DFT results

We ran r²SCAN on one N atom replacing one O atom in amorphous In-Ga-Zn oxide (In:Ga:Zn atomic ratio 3:1:1) (O site originally coordinated by Zn (1.92 Å) and two In (2.06 and 2.08 Å)) (remark: a learned potential made the glass; not checked against measurements, and a related check on crystals missed; the RPA puts such levels lower in energy; one site in one model; includes a lasting rearrangement of the glass) and found that its transition level ε(+1/−1) measured down from the CBM is 0.31 eV.

When the reaction MoO2I2* → MoO2I* + I* on Mo(110) precovered with 10.7 CO per nm² (1.12 nm² cell) is calculated with harmonic transition-state theory on optB88-vdW//rev-vdW-DF2 (remark: the same calculation in rev-vdW-DF2 missed its lab check on clean surfaces' barriers; the layer rearranges into a higher form than its reference, and a lower one may exist; the barrier may be too high, as the path starts above the reactants' lowest state; the saddle has no imaginary mode on a rigid slab; may be too fast, as any rise to the separated fragments isn't counted), the base-10 logarithm of the forward reaction rate constant in s⁻¹ at 200 °C is -0.9, the base-10 logarithm of the forward reaction rate constant in s⁻¹ at 300 °C is 1.4 and the base-10 logarithm of the forward reaction rate constant in s⁻¹ at 400 °C is 3.0.